Formula  Symmetry  Case  Method  Remark  Result
LaNiO3  No. 74  neutral Li in an interstitial position, 40-atom cell  HISS  -  net spin magnetic moment per cell 9 Bohr magnetons; maximum local spin moment 1.421 Bohr magnetons
CaTi2O4-type MgAl2O4  -  P substituting for Mg, 25% P  DFT-LDA  -  net spin magnetic moment per cell 0.996 Bohr magnetons; maximum local spin moment 0.398 Bohr magnetons
quartz-type GeO2  -  Pt substituting for Ge, 1 in 9  AM05  -  net spin magnetic moment per cell 2 Bohr magnetons; maximum local spin moment 0.904 Bohr magnetons
MgP2  Cmce  Pb substituting for P (3-fold site), 1 in 48  DFT (PBEsol)  doubtful  net spin magnetic moment per cell 0.500 Bohr magnetons; maximum local spin moment 0.067 Bohr magnetons
2Ha-TaSe2  -  Fe substituting for Ta, 1 in 8  HSEsol  -  net spin magnetic moment per cell 4.638 Bohr magnetons; maximum local spin moment 2.800 Bohr magnetons
CaV2O5  No. 59  Ta substituting for vanadium, 1 in 8  DFT (PBEsol)  doubtful: the moment doesn't fit the electron count, so bands are partly filled on this k-mesh  net spin magnetic moment per cell 1.224 Bohr magnetons; maximum local spin moment 0.899 Bohr magnetons
WN2  Fd-3m  V substituting for W, 25% V  DFT (PBEsol)  doubtful  net spin magnetic moment per cell 0.129 Bohr magnetons; maximum local spin moment 0.015 Bohr magnetons
Cs5AuAs2  No. 166  Ni substituting for Au, 1 in 4  HSE12  -  net spin magnetic moment per cell 1 Bohr magnetons; maximum local spin moment 0.966 Bohr magnetons
Sc2GaAl5N8  Cm  neutral Al vacancy (site 3 of 4), 32-atom cell  DFT (PBEsol)  -  net spin magnetic moment per cell 1 Bohr magnetons; maximum local spin moment 0.476 Bohr magnetons
Al2B5N7  No. 8  neutral vacancy on the B sublattice (site 1 of 3), 42-atom cell  HLE16  -  net spin magnetic moment per cell 3.001 Bohr magnetons; maximum local spin moment 0.858 Bohr magnetons
CuSiO3  No. 51  Se substituting for O (2-fold site), 1 in 18  optPBE-vdW  not the ground state  net spin magnetic moment per cell 5.999 Bohr magnetons; maximum local spin moment 0.641 Bohr magnetons
NaLi2LaBi2  No. 12  Ca substituting for Na, 1 in 4  DFT (PBEsol)  doubtful  net spin magnetic moment per cell 0.187 Bohr magnetons; maximum local spin moment 0.023 Bohr magnetons
SrBiO2Cl  No. 11  neutral Cl self-interstitial, 30-atom cell  DFT (PBEsol)  doubtful: the moment doesn't fit the electron count, so bands are partly filled on this k-mesh  net spin magnetic moment per cell 0.769 Bohr magnetons; maximum local spin moment 0.068 Bohr magnetons
Na3VO3S  No. 161  Cl substituting for S, 1 in 4  DFT (PBEsol)  -  net spin magnetic moment per cell 1 Bohr magnetons; maximum local spin moment 0.601 Bohr magnetons
β-Li3TaO4  No. 15  Pt substituting for Li (site 3 of 3), 1 in 12  BEEF-vdW  -  net spin magnetic moment per cell 0.999 Bohr magnetons; maximum local spin moment 0.665 Bohr magnetons
Fe7Co  No. 47  neutral vacancy on the Fe sublattice (site 1 of 5), 32-atom cell  DFT (PBEsol)  doubtful  net spin magnetic moment per cell 68.64 Bohr magnetons
ZnGa2Se4  No. 111  As substituting for Se, 1 in 16  DFT-LDA  -  net spin magnetic moment per cell 0.998 Bohr magnetons; maximum local spin moment 0.303 Bohr magnetons
TaNbO5  Cc  neutral O vacancy (site 5 of 5), 28-atom cell  r2SCAN meta-GGA  doubtful: two programs disagree under PBEsol  net spin magnetic moment per cell 2 Bohr magnetons
bcc Au  -  Fe on a lattice site, 1 in 32  DFT (PBEsol)  doubtful  net spin magnetic moment per cell 3.129 Bohr magnetons
TiVRhGa  No. 216  Ru substituting for Rh, 1 in 8  r2SCAN meta-GGA  -  net spin magnetic moment per cell 23.04 Bohr magnetons; maximum local spin moment 2.408 Bohr magnetons
ordered PbHf0.75Ti0.25O3  No. 6  Sb substituting for Pb (site 3 of 3), 1 in 8  DFT (PBEsol)  doubtful: the moment doesn't fit the electron count, so bands are partly filled on this k-mesh  net spin magnetic moment per cell 0.778 Bohr magnetons; maximum local spin moment 0.301 Bohr magnetons
Zn3Ta2O8  C2/c  Cu substituting for Zn (site 2 of 2), 1 in 6  r2SCAN+D3(BJ)-ATM  -  net spin magnetic moment per cell 1 Bohr magnetons; maximum local spin moment 0.690 Bohr magnetons
Sc3InS6  No. 146  As substituting for S (site 2 of 2), 4.17% As  TASK  -  net spin magnetic moment per cell 1 Bohr magnetons; maximum local spin moment 0.391 Bohr magnetons
NiTa2O6  No. 136  Mn substituting for Ta, 1 in 8  r2SCAN-L  doubtful  net spin magnetic moment per cell 10 Bohr magnetons